PBE predicts that hafnium germanate [P-4m2] has an a-axis length of 3.463 Å, a lattice parameter c of 5.448 Å, a density ρ of 8.009 g/cm³ and an average nearest-neighbor distance of 1.964 Å.